4H-SiC (P63mc), B on C's site next to Ge on Si's site, 4H polytype, charge +1, spin 1, on the hexagonal site of Si and the quasi-cubic site of C, about C1 symmetry, nucleus: Si with 3 C at 1.87 to 1.88 Å and 1 B at 2.00 Å, 2.0 Å from the atom with the most spin | DD-PBE0 on HSE06 geometries (remark: the ground state is unsure) | net spin on the atom (in its Voronoi cell): 0.073 electrons
zincblende GaAs (No. 216), nitrogen–oxygen complex (N$_{\mathrm{As}}$–O$_{\mathrm{As}}$), charge 0, spin 1/2, about Cs symmetry, nucleus: Ga with 4 As at 2.45 to 2.46 Å, 4.06 Å from the atom with the most spin, mean of 2 alike | PBEsol on HSE06 geometries (remark: this charge is never the stable one) | net spin on the atom (in its Voronoi cell): 0.022 electrons
baddeleyite-type HfO$_2$, yttrium–copper complex (Y$_{\mathrm{Hf}}$–Cu$_{\mathrm{i}}$), charge -1, spin 1/2, about C1 symmetry, nucleus: Hf with 7 O at 2.08 to 2.27 Å and 1 Cu at 2.70 Å, 2.7 Å from the atom with the most spin | PBEsol on HSE06 geometries (remark: this charge is never the stable one) | net spin on the atom (in its Voronoi cell): 0.097 electrons
zincblende Si$_{0.5}$Ge$_{0.5}$ (No. 216), phosphorus–oxygen complex (P$_{\mathrm{Ge}}$–O$_{\mathrm{i}}$), an ordered alloy, charge 0, spin 1/2, about Cs symmetry, nucleus: Si with 4 Ge at 2.40 to 2.41 Å, 5.98 Å from the atom with the most spin, mean of 2 alike | HSE (remark: this charge is never the stable one; probably depends on the cell's size; sensitive to the k-mesh) | net spin on the atom (in its Voronoi cell): 0.019 electrons | net s spin on the atom (in its PAW sphere): 0.003 electrons | net p spin on the atom (in its PAW sphere): 0.002 electrons | net d spin on the atom (in its PAW sphere): 0.001 electrons
β-Si3N4 (P63/m), Sc on Si's site, charge 0, spin 1/2, about Cs symmetry, nucleus: Sc with 4 N at 1.97 to 2.06 Å, part of the defect, 2.06 Å from the atom with the most spin | DD-PBE0 on HSE06 geometries | net spin on the atom (in its Voronoi cell): -0.006 electrons
Si-I, indium–platinum complex (In$_{\mathrm{Si}}$–Pt$_{\mathrm{Si}}$), charge 0, spin 1/2, about Cs symmetry, nucleus: Si with 3 Si at 2.32 to 2.34 Å and 1 In at 2.54 Å, 6.22 Å from the atom with the most spin | r²SCAN on HSE06 geometries | net spin on the atom (in its Voronoi cell): 0.052 electrons
w-AlN, scandium–vacancy complex (Sc$_{\mathrm{Al}}$–V$_{\mathrm{N}}$), charge -2, spin 1/2, about C1 symmetry, nucleus: Sc with 3 N at 2.13 to 2.18 Å, part of the defect and with the most spin | HSE | net spin on the atom (in its Voronoi cell): 0.358 electrons | net s spin on the atom (in its PAW sphere): 0.007 electrons | net p spin on the atom (in its PAW sphere): 0.038 electrons | net d spin on the atom (in its PAW sphere): 0.235 electrons
diamond-cubic Ge (No. 227), indium–vacancy pair (In$_{\mathrm{Ge}}$–V$_{\mathrm{Ge}}$), at the measured lattice, charge -2, spin 1/2, about C2h symmetry, nucleus: Ge with 4 Ge at 2.44 to 2.45 Å, 4.13 Å from the atom with the most spin, mean of 4 alike, the higher in isotropic coupling's size of 2 such | r²SCAN on HSE06 geometries (remark: probably depends on the cell's size; sensitive to the k-mesh) | net spin on the atom (in its Voronoi cell): 0.015 electrons
monoclinic ZrO$_2$ (No. 14), sulfur atom occupying an oxygen lattice site (S$_{\mathrm{O}}$), charge -1, spin 1/2, on the O site with 3 Zr at a mean 2.09 Å, about C1 symmetry, nucleus: Zr with 6 O at 2.15 to 2.29 Å and 1 S at 2.42 Å, with the most spin | PBEsol on HSE06 geometries | net spin on the atom (in its Voronoi cell): 0.271 electrons
zircon-type HfSiO$_4$, fluorine–nitrogen complex (F$_{\mathrm{O}}$–N$_{\mathrm{O}}$), charge -1, spin 1/2, about Cs symmetry, nucleus: Si with 1 N at 1.63 Å, 2 O at 1.65 Å and 1 Si at 2.64 Å, with the most spin | PBEsol on HSE06 geometries (remark: this charge is never the stable one) | net spin on the atom (in its Voronoi cell): 0.368 electrons
ordered Hf$_{0.5}$Zr$_{0.5}$O$_2$ (No. 7), lanthanum–silicon complex (La$_{\mathrm{Zr}}$–Si$_{\mathrm{Hf}}$), polar orthorhombic phase, Hf and Zr in alternate (001) planes, charge 0, spin 1/2, about C1 symmetry, nucleus: Hf with 7 O at 2.09 to 2.32 Å, 3.44 Å from the atom with the most spin | HSE (remark: a lower, rearranged state exists) | net spin on the atom (in its Voronoi cell): -0.003 electrons | net d spin on the atom (in its PAW sphere): -0.003 electrons
hexagonal La$_2$O$_3$, hafnium–hafnium complex (Hf$_{\mathrm{La}}$–Hf$_{\mathrm{La}}$), charge +1, spin 1/2, about C1 symmetry, nucleus: La with 7 O at 2.38 to 2.73 Å, 3.99 Å from the atom with the most spin | PBEsol on HSE06 geometries (remark: this charge is never the stable one) | net spin on the atom (in its Voronoi cell): 0.009 electrons
rutile SnO2 (P42/mnm), Cd on Sn's site, charge 0, spin 1, about D2h symmetry, nucleus: Sn with 6 O at 2.04 to 2.07 Å, 2.04 Å from the atom with the most spin, mean of 2 alike | HSE | net spin on the atom (in its Voronoi cell): -0.005 electrons | net s spin on the atom (in its PAW sphere): -0.007 electrons | net p spin on the atom (in its PAW sphere): -0.004 electrons | net d spin on the atom (in its PAW sphere): 0.004 electrons | net f spin on the atom (in its PAW sphere): 0.001 electrons
C (No. 227), gold at a substitutional site (Au$_{\mathrm{C}}$), charge +2, spin 1/2, about C3v symmetry, nucleus: C with 4 C at 1.52 to 1.54 Å, 5.46 Å from the atom with the most spin, mean of 3 alike | r²SCAN on HSE06 geometries | net spin on the atom (in its Voronoi cell): 0.010 electrons
zincblende GaP (No. 216), oxygen–silicon complex (O$_{\mathrm{P}}$–Si$_{\mathrm{Ga}}$), charge +1, spin 1/2, about Cs symmetry, nucleus: Ga with 4 P at 2.36 to 2.38 Å, 3.8 Å from the atom with the most spin, mean of 2 alike | DD-PBE0 on HSE06 geometries (remark: this charge is never the stable one) | net spin on the atom (in its Voronoi cell): 0.013 electrons